First-principles data

Formula  Space group  Case  Functional  Remark  Quadrupole coupling eQVzz/h of ³⁵Cl [MHz]
monoclinic zirconium(IV) oxide  P2_1/c  defect pair of a Cl-on-O substitution and an Y-on-Zr substitution, charge +1, spin 1/2, on the O site with 3 Zr at a mean 2.09 Å, about C1 symmetry, nucleus: Cl with 2 O at 2.37 to 2.70 Å, 3 Zr at 2.47 to 3.03 Å and 1 Y at 2.74 Å, part of the defect, 2.37 Å from the atom with the most spin  r2SCAN on HSE06 geometries  this charge is never the stable one; the sign means little, as η is near 1  -19.2